Simulation summary

compound  space group  case  method  remark  substitutional energy [eV]
CrFeIr$_2$  Pmm2  W substituting for Cr, 1 out of 8  DFT-r2SCAN  doubtful: the cells may be in different spin or electronic states, so their differences needn't come from the stated change  -6.17
CoPt$_2$Ni  Cm  Cu substituting for Ni (site 3 of 3), 1 out of 12  SevenNet-l3i5 (machine-learned potential)  -  -0.37